Computed values

Crystal  Symmetry  Case  Functional  Remark  Result
aqueous reaction of the HF$_{2}$⁻ ion with Sc(OH)$_{2}$(H$_{2}$O)–OSi(OH)$_{3}$ (a molecular model of scandium silicate) to cleave the Sc–O linkage  -  with 3 extra explicit water molecules and 1 M etchant, route where the new group first attaches to the metal  r2SCAN-D4/SMD//B3LYP-D4  this method missed its lab check; the metal has fewer neighbors than in many solids, so may react far more easily than its film; the metal may hold too few waters; ωB97M-V's barriers on metals are below measured ones; forms with a further bridge, which can be much lower, were left out  Gibbs free energy barrier at 25 °C (largest rise from the reactants or any preceding minimum) 39.1 kJ/mol; common logarithm of the transition-state theory (TST) rate per bond per second in 1 molar etchant at 25 °C 5.9
bare ZrN(100) following chlorine adsorption, 9.5 × 10¹⁴ cm⁻² Cl added  -  lateral cell area of 0.84 nm²  RPBE//r2SCAN+rVV10  -  Φ 5.75 eV; modification-induced work function change, ΔΦ 3.62 eV
CH$_{3}$CH(CH$_{3}$)OH* → CH$_{3}$CH(CH$_{3}$)O* + H* on Mo(110) precovered with 1.8 CH$_{2}$CHCHCH$_{2}$/nm²  -  simulation cell of 1.12 nm² in the surface plane  RPBE//rev-vdW-DF2  the layer has a lower arrangement that the search missed  transition-state destabilisation relative to the clean surface, both energies referenced to the gas (positive = less stable) 0.30 eV
the reaction SiH2F* → SiHF* + H* on Si-terminated HfSi(210) (axes b < c < a)  -  -  RPBE//rev-vdW-DF2  not checked against measurements  ΔE$_{rxn}$ (species adsorbed separately) 0.21 eV
α-quartz SiO$_{2}$(0001) slab carrying 9.7 geminal silanols per nm², onto which 5.6 HCl per nm² were placed  -  one impact of a neutral 25 eV Ar atom, polar angle 0°, aim 0.1 Å from highest Si, trajectory clearing Cl at 0.6 Å above the top by 1.22 Å and Si at 1.1 Å below the top by 0.10 Å, T$_{slab}$ = 0 K, depth origin at the host's highest atom, positive downward  r2SCAN molecular dynamics  one trajectory, not a mean  projectile–nearest-atom separation at 35.9 fs 1.97 Å; projectile–nearest-atom separation at 47.9 fs 1.84 Å; projectile–nearest-atom separation at 94.4 fs 2.67 Å; projectile–nearest-atom separation at 170.9 fs 2.95 Å; projectile–nearest-atom separation at 212 fs 2.73 Å; projectile–nearest-atom separation at 289.3 fs 3.22 Å
reaction of HF$_{2}$⁻ with the SiGe oxide model cluster Ge(OH)$_{3}$-OSiH$_{3}$ in water that breaks the Ge–O bond  -  associative pathway, 4 additional explicit waters, etchant concentration 1 mol/L  B3LYP-D4/C-PCM  this method missed its lab check  ΔG(lower → upper point) at T = 25 °C using the barrier-determining pair from ωB97M-V 37.2 kJ/mol
amorphous InGaZnO$_{4}$ surface model (OH coverage = 6.9 nm⁻²)  -  band of the bend of OH bonded to two Zn (the lower in wavenumber of 2 such; one mode per cell) at the reacting site before the step O-H* + Si(OEt)4 → O-Si(OEt)3* + EtOH, lateral cell size 1.2 nm²  PBEsol  not checked against measurements; one small patch, and a learned potential made the glass; less sure, as it couples to atoms that were held; rough, from few k-points  IR intensity per cell summed over both in-plane directions 89 km/mol
aluminum nitride  -  calcium atom occupying an aluminum lattice site complexed with a gallium atom occupying an aluminum lattice site ($\mathrm{Ca_{Al}}$–$\mathrm{Ga_{Al}}$), charge +1, spin 1, about C1 symmetry, nucleus: Ca with 5 N at 2.16 to 2.86 Å, part of the defect, 2.22 Å from the atom with the most spin  DD-PBE0 on HSE06 geometries  -  site spin magnetisation (Voronoi-cell integration) 0.099 electrons
H diffusion along the coincidence interface of Ru(0001) with two sheets of graphene  -  lattice-matched at 13:16 surface cells with a 13.9° twist, mismatch strain of -1% and -1% taken up by graphene  RPBE+D4  the same calculation in r2SCAN missed its lab check; an idealized interface; its electronic state is unsure; its dispersion energy is unsure  diffusion barrier of interstitial H along [2-1-10] 0.53 eV; diffusion barrier of interstitial H along [01-10] 0.53 eV
hydrogen interstitial (H_i) in amorphous In-Mg oxide with In:Mg = 5:1  -  -  r2SCAN  a learned potential made the glass; probably too shallow; leaves out levels buried in the valence band  standard deviation over sites of the occupied Kohn-Sham level of H, charge -1 0.19 eV
reaction Ni(CH2CHCH2)(Cp)* → Ni(CH2CHCH)(Cp)* + H* on Si-terminated NiSi2(111) precovered with 5.2 H per nm²  -  simulation cell of 1.15 nm² in the surface plane  r2SCAN+rVV10//rev-vdW-DF2  the same calculation in rev-vdW-DF2 missed its lab check on clean surfaces' barriers; it binds differently on the clean surface  transition-state destabilisation relative to the clean surface, both energies referenced to the gas (positive = less stable) 0.08 eV
GaAlSb$_{2}$  P-4m2  bismuth atom occupying a gallium lattice site ($\mathrm{Bi_{Ga}}$), chemically ordered alloy  HSE06  -  q$_{min}$ (lowest stable charge state) 0.00 e
polar orthorhombic (Pca21) Hf0.5Zr0.5O2  -  clamped to the polar phase's (011) plane at +3% biaxial strain, in its own lowest orientation, one quasi-random Hf16Zr16O64 cell  LDA  not checked against measurements  pseudocubic lattice parameter, shortest axis 5.004 Å; intermediate pseudocubic lattice constant 5.041 Å; largest pseudocubic lattice parameter 5.354 Å
Cu(acac)2* → Cu(acac)* + acac* step on θ-phase CuAl$_{2}$(001), Al-terminated, bearing 3.8 adsorbed CH$_{3}$ per nm²  -  1.83 nm² cell, acac: acetylacetonate  optB88-vdW//rev-vdW-DF2  the same calculation in rev-vdW-DF2 missed its lab check on clean surfaces' barriers; the surface itself rearranges; an adsorbed state may be short-lived; it may split as it lands; the search may have missed a lower arrangement of the layer  forward activation barrier from the adsorbed reactant 0.34 eV
single manganese adatom at an A-type step, with its square microfacet, on Rh(111)  -  -  r2SCAN+rVV10  this method missed its lab check on barriers; the slab's magnetism may be an artefact  terrace migration energy for hopping, upper terrace 0.111 eV; diffusion barrier for hopping along the lower step edge 0.414 eV; E$_{a}$ for step descent by hopping (initial state at the upper step edge) 0.461 eV; ES barrier for descent by hopping, E$_{saddle}$(step) − E$_{saddle}$(terrace) 0.509 eV; activation energy for step descent via the exchange mechanism, starting at the upper edge 0.702 eV; excess energy of the exchange-descent transition state over the terrace-diffusion transition state 0.751 eV
adsorbed SiH$_{4}$ on the silicon-terminated (110) surface of Mo$_{3}$Si already bearing 3.7 PF$_{3}$ per square nanometer  -  simulation cell of 1.35 nm² in the surface plane  RPBE//rev-vdW-DF2  the same calculation in rev-vdW-DF2 missed its lab check on clean surfaces; the layer rearranges into a higher form than its reference, and a lower one may exist  E$_{ad}$ (negative = bound) -0.16 eV; shift in adsorption energy vs. the clean surface (positive if weaker) 0.67 eV
tantalum  Im-3m  palladium hopping between interstitial positions  optB86b-vdW on r2SCAN geometries  not checked against measurements  formation energy of the highest transition state for Pd migration, referenced to bulk Pd 3.68 eV
polar orthorhombic (Pca21) Hf$_{0.75}$Zr$_{0.25}$O$_{2}$ with Ca on 6.25% of the cation sites and compensating vacancies on 3.12% of the O sites  -  at zero stress, single quasirandom Hf$_{23}$Zr$_{7}$Ca$_{2}$O$_{62}$ supercell without domain walls, tensor axes: 1 long axis, 3 along P (P = 0 in fluorite)  LDA  not checked against measurements  piezoelectric stress coefficient e$_{33}$ -1.29 C/m2; piezoelectric stress coefficient e$_{31}$ -0.65 C/m2; piezoelectric stress coefficient e$_{32}$ -1.39 C/m2; piezoelectric stress coefficient e$_{15}$ -0.06 C/m2; piezoelectric stress coefficient e$_{24}$ 0.64 C/m2
uncovered (0001) face of ruthenium  -  C atom (bonded to 2 H, O and C; one of 4 alike) of intact adsorbed Hf(OEt)4, adsorbed at an areal density of 0.63/nm²  RPBE ΔSCF on r2SCAN+rVV10 geometries  not checked against measurements  core-level C 1s binding-energy shift (relative to C bonded to 2 H, O and C in gaseous Hf(OEt)4, after adding the adsorbate-free surface's work function) -1.08 eV
gallium nitride  -  scandium atom occupying a gallium lattice site complexed with hydrogen at an interstitial site ($\mathrm{Sc_{Ga}}$–$\mathrm{H_{i}}$), lowest-energy structure taken separately for each charge  HSE06  not checked against measurements  relaxation volume in charge state +1 with the Fermi level at the valence band maximum 8.6 Å3; V$_{rel}$ (q = +1, E$_{F}$ = CBM) 14.7 Å3; dE_f/dε_∥ ((001) biaxial strain, tension positive, charge state +1, E$_{F}$ = E$_{VBM}$) -202 meV/%; strain derivative of the defect formation energy for uniaxial stress along [100] (tensile strain positive), charge state +1, E$_{F}$ at the VBM, minimum over defect orientations -87 meV/%; formation energy change per unit tensile strain under [100] uniaxial stress, highest value over orientations, q = +1, E$_{F}$ at the valence band maximum -60 meV/%
HZO  Pc  carbon atom occupying an oxygen lattice site complexed with a lanthanum atom occupying a zirconium lattice site ($\mathrm{C_{O}}$–$\mathrm{La_{Zr}}$), polar orthorhombic phase, Hf and Zr in alternate (001) planes, charge 0, spin 1/2, on the O site with 1 Hf and 2 Zr at a mean 2.11 Å, about C1 symmetry, nucleus: Hf with 6 O at 1.99 to 2.28 Å and 1 C at 2.16 Å, 2.16 Å from the atom with the most spin  r2SCAN on HSE06 geometries  -  site spin magnetisation (Voronoi-cell integration) -0.005 electrons
adsorbed CH$_{2}$CHCHC on Co(0001)  -  -  r2SCAN+rVV10//rev-vdW-DF2  the same calculation in rev-vdW-DF2 missed its lab check  formation energy (reference species: CH$_{4}$(g), H$_{2}$(g)) 4.61 eV
an O vacancy with added NH near the interface of amorphous Al2O3 on amorphous SiO2  -  0.6 Å into the amorphous Al2O3 from interface 1  HSE06  one site in one model; shallow levels aren't counted  equilibrium charge state for E$_{F}$ = E$_{VBM}$ of a-Al$_{2}$O$_{3}$ 2 e; equilibrium charge state at E$_{F}$ = E$_{C}$ in a-Al$_{2}$O$_{3}$ 0.00 e
a-GaZnO (Ga:Zn = 1:1)  -  O atom (bonded to 4 Zn; 3.91 Å from the defect) at interstitial H (charge -1; as H on metal; nearest metals Ga at 1.5 Å, Zn at 2.8 Å, Zn at 2.9 Å, Ga at 3.1 Å and Ga at 3.2 Å)  r2SCAN  not checked against measurements; a learned potential made the glass; usually not the lowest form at this charge; without the cell's charged background, about 0.2 eV higher per unit of positive charge; with the core hole its sign may differ  O 1s binding energy shift in the initial-state approximation, relative to the O mean in the pristine film -0.07 eV; initial-state O 1s core-level binding energy shift relative to the same atom in the defect-free structure -0.51 eV